Calculated properties

ordered CuGaTe1.5S0.5 (No. 5), temperature: 300, mass of: S, mass: 127.6 by Boltzmann equation in r2SCAN, with S's mass set to 127.6 → mean lattice thermal conductivity at 300 K by the Boltzmann equation in r2SCAN, with one element's mass changed 7.76 W/(m K), lattice thermal conductivity in its best direction at 300 K by the Boltzmann equation in r2SCAN, with one element's mass changed 8.23 W/(m K), lattice thermal conductivity in its worst direction at 300 K by the Boltzmann equation in r2SCAN, with one element's mass changed 7.50 W/(m K), ratio of the best direction's lattice thermal conductivity to the worst's at 300 K by the Boltzmann equation in r2SCAN, with one element's mass changed 1.10, mean lattice thermal conductivity with one isotope of each element at 300 K by the Boltzmann equation in r2SCAN, with one element's mass changed 7.87 W/(m K), mean width of the phonons, as a share of their frequency, at 300 K by the Boltzmann equation in r2SCAN, with one element's mass changed 1.33 %
Ti8C3N2 (No. 12) by r2SCAN → phonon-limited resistivity at 300 K along the best direction in r2SCAN, with any correction for spin-orbit coupling 26.82 μΩ cm
Ta2Pt3Se8 (tantalum platinum selenide) (No. 55) by derived from AMSET without the carriers' screening of phonons (r2SCAN's bands fitted to HSE06's, with spin-orbit coupling), and from the phonons' Boltzmann equation (r2SCAN) → peak figure of merit with holes at 300 K for the calculated lattice 0.032
pyrochlore calcium pyrotantalate by TASK → calculated excess of the least direct gap over the band gap in TASK 0.00 eV
CsCuHfSe3 (cesium copper hafnium selenide) (No. 63), (010) surface plane by r2SCAN → ionization energy 1.45 eV
Sc3AlB4 (P-6m2), spin-orbit: if heavy by r2SCAN → resistivity at 300 K of a square wire 8 nm wide in r2SCAN, with any correction for spin-orbit coupling 27.0 μΩ cm
Hg2Ni2OF6 (No. 227) by r2SCAN → largest atomic moment 1.71 μB, magnetisation 0.00 T, lead of parallel spins over the best other order -24 meV per magnetic atom
ordered Ga0.25Al0.75As (No. 215) by fully quasi-harmonic phonons in HSE06 (with r2SCAN's k-mesh correction) → mean linear thermal expansion at 300 K in the full quasi-harmonic approximation by HSE06 4.7 10⁻⁶/K
Zn2VN3 (zinc vanadium nitride) (No. 36) by derived from AMSET without the carriers' screening of phonons (r2SCAN's bands fitted to HSE06's, with spin-orbit coupling), and from the phonons' Boltzmann equation (r2SCAN) → peak figure of merit with holes at 600 K for the lattice scaled from 300 K 0.0409
Ho3VO6 (holmium vanadium oxide) (No. 148), (0001) surface plane by r2SCAN → surface energy 1.38 J/m2
ordered Mg0.25Zn0.75O (No. 8) by Boltzmann equation in r2SCAN → share of the lattice thermal conductivity that is tunnelling between modes at 300 K by the Boltzmann equation in r2SCAN 0.63 %, ratio of the best direction's lattice thermal conductivity to the worst's at 300 K by the Boltzmann equation in r2SCAN 1.21, lattice thermal conductivity in its worst direction at 300 K by the Boltzmann equation in r2SCAN 26.24 W/(m K), mean width of the phonons, as a share of their frequency, at 300 K by the Boltzmann equation in r2SCAN 0.92 %, mean lattice thermal conductivity in r2SCAN at 300 K 28.22 W/(m K)
NaTl-type LiIn by r2SCAN → shear modulus 17 GPa, Young's modulus 45 GPa
Ca4SnS5 (calcium tin sulfide) (No. 139), (114) surface plane by r2SCAN → surface energy 0.51 J/m2
ν-dysprosium borate by r2SCAN0 (remark: 4f levels left out) → calculated least direct gap 8.48 eV
ZrTa3C4 (zirconium tantalum carbide) (No. 65) by r2SCAN → bulk modulus 312 GPa
KTbCdTe3 (potassium terbium cadmium telluride) (No. 63), (010) surface plane by r2SCAN+rVV10 → surface energy 0.27 J/m2
Co3NiAlGe3 (cobalt nickel aluminum germanide) (No. 146) by r2SCAN → volume 12.0 Å³/atom
HgSn(BO3)2 (No. 148) by HSE06 → lattice thermal conductivity in its best direction at 300 K by the Boltzmann equation in HSE06 6.89 W/(m K)
Sr2V3O9 (strontium vanadium oxide) (No. 9) by Meep, on r2SCAN with the gap of HSE06 → wire-grid extinction ratio at 365 nm 0.1 dB, wire-grid transmittance at 365 nm 96 %
TiMn2GaC2 (titanium manganese gallium carbide) (No. 194) by r2SCAN → calculated band gap 0.00 eV
MgZn2Se3 (magnesium zinc selenide) (No. 9) by HSEsol → volume 23.5 Å³/atom
silicon disulfide (No. 14) by r2SCAN+D4 → density 2.21 g/cm³, energy above competing phases -457 meV/atom; vs observed: SiS2 (orthorhombic, Ibam): density = 2.04 g/cm³
cubic perovskite thallium manganese fluoride by r2SCAN → volume 15.1 Å³/atom
ScTiN2 (scandium titanium nitride) (No. 166) by linear response in r2SCAN → electron-phonon coupling λ in r2SCAN 0.45